Simulation summary

AgTiTe3 in P2_1/m was studied in r2SCAN+rVV10, where its imaginary dielectric function ε_2 (interband only) at 3 eV equals 7.3 and its imaginary dielectric function ε_2 (interband only) at 5 eV equals 5.6.

Within DFT-HSE06, C6H10BaNiO11 in Cc is found to have a maximum absolute local magnetic moment on Ni (atomic-sphere integration) of 1.73 μ_B.

Tl2ZnCl2F2 in C2/m was studied in r2SCAN+rVV10, where its average electron effective mass equals 0.43 m_0.

SrCaNp2O8 in P2/c was studied in DFT-HSE06, where its computed direct band gap equals 3.07 eV.

TaV4Fe5 in P4/mmm was studied in DFT-r2SCAN, where its absorption cross section per particle volume (C_abs/V) for a small sphere immersed in water, 400 to 700 nm equals 11 μm²/μm³ and its absorption cross section per particle volume (C_abs/V) for a small sphere immersed in water, 700 to 1350 nm equals 5.5 μm²/μm³.

C11H13FN2O5 in P-1 was studied in r2SCAN with spin–orbit coupling, where its r2SCAN+SOC band gap equals 3.55 eV.

K2LiBO3 in C2 was studied in r2SCAN shifted to the HSE06 gap, where its n(589 nm) at 41° from the a axis equals 1.57, its refractive index for 589 nm light polarised parallel to the b-axis equals 1.59 and its principal index of refraction at λ = 589 nm with vibration direction 28° from c equals 1.60.

Within DFT-r2SCAN, Sr2MgGa3Sn4 in P-4m2 is found to have a bulk modulus of 46 GPa.

Ba2TaSe2S2 in I4/mmm was studied in r2SCAN+rVV10, where its V/N equals 27 Å³/atom.

Sr2InGa2 in P4/mbm was studied in DFT-r2SCAN, where its shortest Ga–Ga distance equals 2.55 Å, its In–Ga nearest-neighbor distance equals 2.99 Å and its Sr–Ga nearest-neighbor distance equals 3.27 Å.

Within DFT-r2SCAN, PrSbO4 in P21/c is found to have an electric field gradient V_zz at Sb of -4.65 ×10²¹ V/m², an EFG asymmetry parameter η at the Sb site of 0.83, a magnitude of C_Q(Sb) of 61.1 MHz and a highest ν_NQR(Sb) of 16.6 MHz.

Pb2TeO6 in P-31c was studied in DFT-r2SCAN, where its number of 6s electrons per lead atom in filled states equals 1.4, its centre of gravity of the occupied Pb 6s states with respect to the top of the valence band equals -6.24 eV, its number of 6p electrons per lead atom in filled states equals 0.8, its centre of gravity of the occupied Pb 6p states with respect to the top of the valence band equals -3.82 eV, its number of 5s electrons per tellurium atom in filled states equals 0.7 and its centre of gravity of the occupied Te 5s states with respect to the top of the valence band equals -10.01 eV.

The 121Sb Mössbauer resonance in ZrIrSb in F-43m was studied in DFT-r2SCAN, where its isomer shift at Sb nuclei (InSb standard) equals 2.61 mm/s and its Sb quadrupole coupling constant equals 0.00 mm/s.

Within r2SCAN+rVV10 shifted to the HSE06 gap, KLiRuCl6 in P-31c is found to have an index of refraction at 589 nm for light polarized perpendicular to the c-axis of 1.34 and a refractive index n in the crystallographic c direction at λ = 589 nm of 1.64.

Sc2FeGa3 in P-1 was studied in DFT-r2SCAN, where its heat of formation equals -0.5 eV/atom.

Within DFT-r2SCAN, CaMgRhGe2 in I-4m2 is found to have an electric field gradient V_zz at Ca of -0.01 ×10²¹ V/m², an electric field gradient V_zz at Mg of 0.42 ×10²¹ V/m², an EFG asymmetry parameter η at the Mg site of 0.00, a magnitude of C_Q(Mg) of 2.02 MHz, a highest ν_NQR(Mg) of 0.606 MHz and an electric field gradient V_zz at Rh of 0.45 ×10²¹ V/m².

Within DFT-r2SCAN, La2BC2 in I4/mmm is found to have a heat of formation of -0.4 eV/atom.

Within r2SCAN+U, TlCuInF6 in Imma is found to have a V/N of 17 Å³/atom.

Within DFT-r2SCAN, Ba3Mg2Ag4Zn2 in P-3m1 is found to have a reflectance at a wavelength of 450 nm of 67 %, a reflectance at a wavelength of 550 nm of 66 %, a reflectance at a wavelength of 633 nm of 69 % and a reflectance at a wavelength of 650 nm of 69 %.

Within r2SCAN+rVV10 shifted to the HSE06 gap, TlAgPu2Cl8 in P2/m is found to have a principal index of refraction at λ = 589 nm with vibration direction 42° from c of 1.77, a refractive index for 589 nm light polarised parallel to the b-axis of 1.85 and a n(589 nm) at 46° from the a axis of 1.87.

Ca2AgScTe4 in P2/m was studied in r2SCAN+rVV10 shifted to the HSE06 gap, where its long-wavelength limit of the optical refractive index n_∞ equals 2.89, its optical permittivity ε_opt equals 8.36, its refractive index at 589 nm equals 3.89, its long-wavelength birefringence equals 0.123, its birefringence value (Δn) at λ = 589 nm equals 1.096 and its photon energy at which the direct absorption coefficient reaches 1 μm⁻¹ equals 1.32 eV.

Within DFT-r2SCAN, Sc2Pt4GaAl in Amm2 is found to have a magnitude of C_Q(Al) of 3.99 MHz and a highest ν_NQR(Al) of 1.11 MHz.

MoCo2Ru in Pmm2 was studied in DFT-r2SCAN, where its average QTAIM charge of Mo equals 0.55 e, its average QTAIM charge of Co equals -0.12 e and its average QTAIM charge of Ru equals -0.30 e.

KLaPo2 in R-3m was studied in r2SCAN+rVV10, where its valence-band separation E_v1 − E_v2 equals 0.00 eV.

Within DFT-r2SCAN, Sc2Ru2Al in Immm is found to have a heat of formation of -0.6 eV/atom.

Within DFT-r2SCAN, YPt9Ga2 in P4/mmm is found to have a V/N of 16 Å³/atom.

Within r2SCAN+rVV10, RbSrAsS4 in P2_1/m is found to have a valence-band separation E_v1 − E_v2 of 0.07 eV.

Within DFT-r2SCAN, W3FeB3 in Cmcm is found to have a worst-axis ρ_0λ of 16.3 ×10⁻¹⁶ Ω m² and a current spin polarisation P of -16 %.

Within DFT-r2SCAN, MnRhGa2 in P4/mmm is found to have a V/N of 14 Å³/atom.

Within r2SCAN+rVV10, Pb3Cu2I8 in C2/m is found to have a V/N of 38 Å³/atom.

Cr2NiRh5 in I4/mmm was studied in DFT-r2SCAN, where its G equals 133 GPa, its Young's modulus E equals 329 GPa, its Poisson coefficient equals 0.24, its crystal density equals 10.6 g/cm^3, its inverse volume compressibility equals 211 GPa and its universal anisotropic index equals 0.50.

Y4Co2In5 in P2/m was studied in DFT-r2SCAN, where its electric field gradient V_zz at Co equals 4.38 ×10²¹ V/m², its EFG asymmetry parameter η at the Co site equals 0.79, its magnitude of C_Q(Co) equals 44.4 MHz and its highest ν_NQR(Co) equals 8.89 MHz.